We ran SevenNet-l3i5 (machine-learned potential) on TiCr$_2$NbO$_8$ (#21) and found that its lowest optical phonon frequency at Γ (imaginary shown as negative) is -256.1 cm-1. When Sn$_6$H$_{12}$N$_3$OP (#160) is calculated with MACE-MPA-0+D3(BJ) (machine-learned potential), the Voigt–Reuss–Hill shear modulus is 5.58 GPa, the Young's modulus (Voigt–Reuss–Hill average) is 14.74 GPa, the elastic tensor component C$_{11}$ is 23.98 GPa, the elastic tensor component C$_{12}$ is 10.90 GPa, the elastic tensor component C$_{13}$ is 8.35 GPa and the elastic tensor component C$_{33}$ is 20.67 GPa.